{"compound": "tetragonal SrZrN2", "space_group": "I-42d", "method": "r2SCAN-L", "hole effective mass mh* harmonically averaged over directions [m_0]": 1.223}
{"compound": "orthorhombic BeAsP", "space_group": "Pna2_1", "method": "GGA-PBEsol", "hole effective mass mh* harmonically averaged over directions [m_0]": 0.556}
{"compound": "monoclinic Ga2Ti2O7", "space_group": "C2/m", "method": "r²SCAN", "hole effective mass mh* harmonically averaged over directions [m_0]": 1.765}
{"compound": "monoclinic CH4N2S", "space_group": "P2_1/c", "system": "P = 8 GPa", "method": "HSE06+D3", "hole effective mass mh* harmonically averaged over directions [m_0]": 1.439}
{"compound": "PbSnS2", "space_group": "Amm2", "system": "-1% biaxial strain in the (001) plane", "method": "rVV10", "hole effective mass mh* harmonically averaged over directions [m_0]": 0.207, "elastic strain energy [meV/atom]": 2.085, "mean in-plane stress σ∥ (positive = tensile) [GPa]": -1.260}
{"compound": "cubic Be4FeSn", "space_group": "F-43m", "method": "LAK", "hole effective mass mh* harmonically averaged over directions [m_0]": 0.469}
{"compound": "hexagonal RaO", "space_group": "P6_3/mmc", "method": "r2SCAN+SOC", "remark": "doubtful", "hole effective mass mh* harmonically averaged over directions [m_0]": 0.863}
{"compound": "rhombohedral SrAg6F8", "space_group": "R-3", "method": "r²SCAN", "remark": "doubtful", "hole effective mass mh* harmonically averaged over directions [m_0]": 6.061}
{"compound": "tetragonal Cs2MnCl4", "space_group": "I4/mmm", "method": "r²SCAN", "remark": "not the ground state", "hole effective mass mh* harmonically averaged over directions [m_0]": 0.668, "Voigt–Reuss–Hill shear modulus [GPa]": 8.45, "VRH Young's modulus [GPa]": 22.34, "C11 [GPa]": 38.50, "C12 [GPa]": 12.23, "C13 [GPa]": 12.22}
{"compound": "trigonal LaScCu2O4", "space_group": "P-3m1", "method": "GGA-PBEsol", "remark": "doubtful", "hole effective mass mh* harmonically averaged over directions [m_0]": 1.481}
{"compound": "orthorhombic B6NP5", "space_group": "Pmm2", "system": "(001) biaxial strain, ε∥ = +3%, ε⊥ = 0", "method": "GGA-PBEsol", "hole effective mass mh* harmonically averaged over directions [m_0]": 0.297, "median optical transition energy E_med [eV]": 5.893, "elastic strain energy [meV/atom]": 25.10, "mean in-plane stress σ∥ (positive = tensile) [GPa]": 12.11}
{"compound": "monoclinic Na4GaCl5", "space_group": "C2/m", "system": "(001)-plane biaxial strain: +1%", "method": "GGA-PBEsol", "hole effective mass mh* harmonically averaged over directions [m_0]": 2.157, "elastic strain energy [meV/atom]": 0.405, "mean in-plane stress σ∥ (positive = tensile) [GPa]": 0.459}
{"compound": "hexagonal diamond Si", "space_group": "P63/mmc", "system": "+0.75% shear strain between [0001] and [1-100]", "method": "LDA", "remark": "doubtful: the gap is so narrow that the bands may be inverted", "hole effective mass mh* harmonically averaged over directions [m_0]": 0.267, "measured": "unstrained Si (phase not stated): hole mass 0.16 m_e (lowest hole mass)"}
{"compound": "orthorhombic ordered Cd0.5Zn0.5Se0.25Te0.75", "space_group": "Amm2", "method": "GGA-PBEsol", "hole effective mass mh* harmonically averaged over directions [m_0]": 0.138, "energy difference ΔE with respect to the Fmm2 ordered configuration [meV/atom]": 7.083}
{"compound": "rhombohedral Ag3NO3Se", "space_group": "R3c", "method": "GGA-PBEsol", "hole effective mass mh* harmonically averaged over directions [m_0]": 1.396}
{"compound": "trigonal Ge2PbS3", "space_group": "P-3m1", "method": "LAK", "hole effective mass mh* harmonically averaged over directions [m_0]": 0.113}
{"compound": "triclinic C14H12O8S4", "space_group": "P-1", "system": "[100] axis strained uniaxially by +1.2%", "method": "rVV10", "hole effective mass mh* harmonically averaged over directions [m_0]": 2.115, "elastic strain energy [meV/atom]": 0.019, "uniaxial stress σ (positive in tension) [GPa]": 0.170}
{"compound": "rhombohedral COSe", "space_group": "R3m", "system": "(10-10)-plane biaxial strain: +1.5%", "method": "HSE06+D3", "remark": "doubtful", "hole effective mass mh* harmonically averaged over directions [m_0]": 2.777}
{"compound": "HfZrO4", "space_group": "Pm", "method": "r²SCAN", "remark": "doubtful", "hole effective mass mh* harmonically averaged over directions [m_0]": 2.922}
{"compound": "orthorhombic C2H3P", "space_group": "Cmc2_1", "system": "with the lattice vectors of C2H3As", "method": "r2SCAN+D3(BJ)", "hole effective mass mh* harmonically averaged over directions [m_0]": 2.408}
{"compound": "Al4BSb5", "space_group": "I-4m2", "method": "r²SCAN", "hole effective mass mh* harmonically averaged over directions [m_0]": 0.185}
{"compound": "trigonal CdZn5SSe5", "space_group": "P3m1", "system": "[11-20] axis strained uniaxially by -0.8%", "method": "GGA-PBEsol", "hole effective mass mh* harmonically averaged over directions [m_0]": 0.278, "elastic strain energy [meV/atom]": 0.380, "uniaxial stress σ (positive in tension) [GPa]": -0.579}
{"compound": "Cd5SeTe4", "space_group": "I-4", "method": "WC", "hole effective mass mh* harmonically averaged over directions [m_0]": 0.131}
{"compound": "rhombohedral LaH2Br", "space_group": "R-3m", "system": "applied [11-20]–[0001] shear of +2.25%", "method": "r2SCAN+D3(BJ)", "hole effective mass mh* harmonically averaged over directions [m_0]": 0.564, "elastic strain energy [meV/atom]": 0.265, "tangential stress [GPa]": 0.210}